Computed values

At the MACE-MPA-0 (machine-learned potential) level, corundum-type In2O3 [R-3c] shows an energy relative to the Ia-3 phase of 23.16 meV atom⁻¹.